Simulation summary

TiPdSi2 (space group P21/m) by GGA-PBE -> V/N 15.2 A^3/atom
InGaO₃, film with its surfaces parallel to the (100) planes, about 13 Å thick (on the ordered crystal's own axes), with Gd for the outermost In by GGA-PBEsol -> net spin moment 0.70 μ_B/atom